When the initial uptake of bis(tert-butylimido)bis(dimethylamido)molybdenum after the inhibitor butanal (100 Pa; a layer with a one-molecule gap in each cell wherever it stays) on bare TiN(100) vs. amorphous Al$_2$O$_3$ (7.2 OH nm⁻²) (at 10 Pa precursor) is calculated with transition-state theory on rev-vdW-DF2//r2SCAN+rVV10 (no better than guessing on published processes) (remark: this method missed its lab check on sticking probabilities; first steps on ideal surfaces, not a film's selectivity; one patch of a glass that a learned potential made; the slab has a lower form; this approach missed its lab check on selectivity; uptake on Al2O3 is rough; uptake on TiN(100) is rough), the log10 of the uptake rate on TiN(100) over that on Al2O3 (150 °C) is -33.3.